Computed values

| compound | symmetry | functional | remark | result |
|---|---|---|---|---|
| Rb4Ag2SbAs | Amm2 | r²SCAN+rVV10 | - | C44 3.5 GPa; C55 18.0 GPa; C66 6.0 GPa |
| SrCu4SbP2 | P4/mmm, No. 123 | r2SCAN meta-GGA | - | C11 148 GPa; C12 21.5 GPa; C13 57.2 GPa; C33 90.7 GPa; C44 44.8 GPa; C66 26.1 GPa |
| Sc5Ag4Ga | P4/mmm, No. 123 | r2SCAN meta-GGA | - | C11 116 GPa; C12 72.5 GPa; C13 75.9 GPa; C33 116 GPa; C44 53.5 GPa; C66 50.2 GPa |
| Cs2Na2ThO4 | C2/m, No. 12 | r2SCAN meta-GGA | - | C11 52.2 GPa; C12 17.9 GPa; C13 19.5 GPa; C22 122 GPa; C23 25.4 GPa; C33 99.9 GPa |
| Bi2CoGaO6 | Cm, No. 8 | r²SCAN+U | - | C44 13.1 GPa; C55 43.6 GPa; C66 99.8 GPa; C15 -31.9 GPa; C25 -13.2 GPa; C35 -18.4 GPa |
| RuPd4 | I4/m | r2SCAN meta-GGA | - | C11 251 GPa; C12 139 GPa; C13 158 GPa; C33 222 GPa; C44 99.2 GPa; C66 71.4 GPa |
| HgBi2 | C2/c | r²SCAN+rVV10 | - | C11 62.1 GPa; C12 15.2 GPa; C13 35.3 GPa; C22 96.1 GPa; C23 29.3 GPa; C33 58.0 GPa |
| D022 VNi3 | I4/mmm, No. 139 | r2SCAN meta-GGA | - | C11 324 GPa; C12 213 GPa; C13 187 GPa; C33 349 GPa; C44 151 GPa; C66 161 GPa |
| LiLa4CoO8 | Cmmm, No. 65 | r²SCAN+U | - | C44 81.1 GPa; C55 96.7 GPa; C66 79.8 GPa |
| ZrCrMn | Imma | r2SCAN meta-GGA | - | C11 216 GPa; C12 15.0 GPa; C13 43.9 GPa; C22 223 GPa; C23 44.0 GPa; C33 131 GPa |
| La3Ni8In | R3m, No. 160 | r2SCAN meta-GGA | - | C11 167 GPa; C12 96.3 GPa; C13 86.2 GPa; C33 177 GPa; C44 31.8 GPa; C14 -7.3 GPa |
| TaNb6Ru | I4/mmm, No. 139 | r2SCAN meta-GGA | - | C11 268 GPa; C12 180 GPa; C13 142 GPa; C33 299 GPa; C44 46.1 GPa; C66 92.2 GPa |
| CaMn2SbO4 | C2/c, No. 15 | r²SCAN+U | - | C46 3.9 GPa |
| AgB2AsO6 | C2/c, No. 15 | r²SCAN+rVV10 | - | C44 32.8 GPa; C55 28.7 GPa; C66 15.2 GPa; C15 -0.4 GPa; C25 3.6 GPa; C35 -19.2 GPa |
| Y2Ti4Al3N3 | C2/c, No. 15 | r2SCAN meta-GGA | - | C46 0.4 GPa |
| CuNiAuO4 | Imma, No. 74 | r²SCAN+U | - | C11 215 GPa; C12 124 GPa; C13 129 GPa; C22 253 GPa; C23 145 GPa; C33 208 GPa |
| Mg2Ti3O8 | C2/m | r2SCAN meta-GGA | - | C46 -25.9 GPa |
| Ba2Ni2Sn2N | C2/m, No. 12 | r2SCAN meta-GGA | - | C11 53.9 GPa; C12 36.5 GPa; C13 28.2 GPa; C22 95.4 GPa; C23 41.1 GPa; C33 89.3 GPa |
| TiAu3 | Pmmn, No. 59 | r2SCAN meta-GGA | - | C11 258 GPa; C12 113 GPa; C13 106 GPa; C22 215 GPa; C23 138 GPa; C33 259 GPa |
| Ca2Rh4IrB4 | Fmmm, No. 69 | r2SCAN meta-GGA | - | C44 88.9 GPa; C55 82.7 GPa; C66 82.3 GPa |
| erbium tantalate (ErTaO4) | C2/c, No. 15 | r2SCAN meta-GGA | - | C11 305 GPa; C12 92.1 GPa; C13 163 GPa; C22 261 GPa; C23 99.6 GPa; C33 308 GPa |
| LuPt2Si2 | P4/nmm, No. 129 | r2SCAN meta-GGA | elastically unstable | C11 221 GPa; C12 113 GPa; C13 167 GPa; C33 231 GPa; C44 58.8 GPa; C66 -7.7 GPa |
| La2MnFe2 | C2/m, No. 12 | r2SCAN meta-GGA | - | C11 62.6 GPa; C12 30.3 GPa; C13 40.0 GPa; C22 104 GPa; C23 34.6 GPa; C33 82.8 GPa |
| Co6ZnGa5 | Cmmm, No. 65 | r2SCAN meta-GGA | - | C11 320 GPa; C12 71.7 GPa; C13 124 GPa; C22 319 GPa; C23 123 GPa; C33 220 GPa |